Simulation summary

Compound  Space group  System  Method  Remark  Si self-force constant (same in all directions) [eV/Å²]
zincblende indium(III) phosphide  -  Si_P center, defect charge of -1  hybrid DFT (HSE06)  -  12.0
cubic boron monoarsenide  F-43m  Siᵢ center, defect charge of +2  DFT (PBEsol)  from a small supercell, whose images affect the defect strongly  13.2